DFT results

Q: What does rVV10 give for As substituting for Se (site 4 of 6) in Hf3TiS2Se6 (P3m1) (1 in 18)?
A: The ΔE_sub is 1.91 eV.

Q: What does r2SCAN give for an Au_Ni center in tetragonal MgNiSi (P4/nmm, tetragonal) (1/8 substitution)?
A: The ΔE_sub is 1.06 eV.

Task: estimate the OFR2 result for Al substituting for Ag in delafossite AgInO2 (R-3m) (1 in 16) (remark: doubtful: it includes the strain energy of another functional's geometry).
Answer: ΔE_sub -1.50 eV

Q: What does mBEEF give for a N_As center (site 3 of 4) in orthorhombic Ga₆Al₂As₇Sb (Pmm2, orthorhombic) (1/14 substitution) (remark: doubtful: it includes the strain energy of another functional's geometry)?
A: The ΔE_sub is 1.06 eV.

Q: What does PET-MAD-S 1.6 (machine-learned potential) give for a Ge_Sn center (site 4 of 4) in triclinic SrMg₂Sn₄ (P1̄, triclinic) (1/16 substitution)?
A: The ΔE_sub is 0.11 eV.

Q: What does PET-OMAD-S (machine-learned potential) give for Cl substituting for Se (site 1 of 2) in Sc2Se3 (C2/m) (1 in 18)?
A: The ΔE_sub is -0.55 eV.

Q: What does LDA give for a Bi_Zn center in wurtzite ZnTe (P6₃mc, hexagonal) (1/18 substitution)?
A: The ΔE_sub is 2.60 eV.

Task: estimate the vdW-DF3-opt2 result for a Zr_Ca center in hexagonal CaNi₃Al₂ (P6/mmm, hexagonal) (1/6 substitution) (remark: doubtful: it includes the strain energy of another functional's geometry).
Answer: ΔE_sub 0.06 eV

Q: What does MACE-MPA-0 (machine-learned potential) give for a Pb_Ga center (site 2 of 2) in tetragonal Ag₁₂Ga₃Sn (P4/mmm, tetragonal) (1/6 substitution) (remark: doubtful: it relaxed to a cell whose proportions differ from the given one's by over 8%)?
A: The ΔE_sub is 0.50 eV.

Q: What does N12 give for a Ti_Cr center in monoclinic Ca₂CrTaO₆ (C2/m, monoclinic) (1/4 substitution) (remark: not the ground state; doubtful: it includes the strain energy of another functional's geometry)?
A: The ΔE_sub is -2.33 eV.

Task: estimate the r2SCAN+rVV10 result for P substituting for S (site 1 of 5) in Zr2Sn3S5Se5 (P1) (1 in 10).
Answer: ΔE_sub 2.17 eV

Q: What does SCAN give for Sb substituting for P (next to 3 Al and 1 In) in InAl3P2As2 (P1) (1 in 12) (remark: doubtful: it includes the strain energy of another functional's geometry)?
A: The ΔE_sub is 1.09 eV.

Q: What does BEEF-vdW give for a Se_S center (next to 2 Ta and 1 W) in triclinic Ta₃WS₆Te₂ (P1, triclinic) (1/24 substitution) (remark: doubtful: it includes the strain energy of another functional's geometry)?
A: The ΔE_sub is 0.46 eV.

Q: What does MACE-MPA-0 (machine-learned potential) give for a Ge_Bi center in monoclinic Rb₂LaBiSe₄ (P2/m, monoclinic) (1/4 substitution)?
A: The ΔE_sub is 1.35 eV.

Task: estimate the r2SCAN result for a Cd_Al center (5-fold site) in orthorhombic Ba₂MgAl₃Ge₄ (C222, orthorhombic) (1/9 substitution).
Answer: ΔE_sub 0.01 eV

Task: estimate the MACE-MPA-0 (machine-learned potential) result for a Mn_Cr center (site 1 of 2) in trigonal MoCrC₂ (P3̄m1, trigonal) (1/8 substitution).
Answer: ΔE_sub 0.44 eV

Q: What does PBEsol give for an In_Mn center in Heusler MnFe₂Si (1/8 substitution)?
A: The ΔE_sub is 1.93 eV.

Q: What does PET-OMat-S (machine-learned potential) give for Pb substituting for Hf (site 1 of 2) in Hf5TiN6 (R32) (1 in 20)?
A: The ΔE_sub is 6.70 eV.

Q: What does r2SCAN give for a Hg_Al center (site 1 of 2) in orthorhombic Nb₁₂MoAl₃ (Pmmm, orthorhombic) (1/6 substitution)?
A: The ΔE_sub is 1.04 eV.

Task: estimate the r2SCAN+SOC result for a C_P center in orthorhombic CuPS (Pnma, orthorhombic) (1/8 substitution) (remark: doubtful: it includes the strain energy of another functional's geometry).
Answer: ΔE_sub 2.33 eV

Task: estimate the HSE06 result for Sn substituting for In in MgZr4InC2 (P-6m2) (1 in 4).
Answer: ΔE_sub -0.46 eV

Q: What does HSE06 give for a Pt_Pd center (site 3 of 3) in monoclinic Pd₅Zn₆ (C2/m, monoclinic) (1/15 substitution)?
A: The ΔE_sub is -0.06 eV.

Task: estimate the LDA result for Bi substituting for Ti in anti-CdI2-type Ti2O (P-3m1) (1 in 18) (remark: doubtful: it includes the strain energy of another functional's geometry).
Answer: ΔE_sub 3.75 eV

Q: What does rev-vdW-DF2 give for Te substituting for Se (site 7 of 8) in HfZr2TiSe8 (P3m1) (1 in 32) (remark: doubtful: it includes the strain energy of another functional's geometry)?
A: The ΔE_sub is 0.71 eV.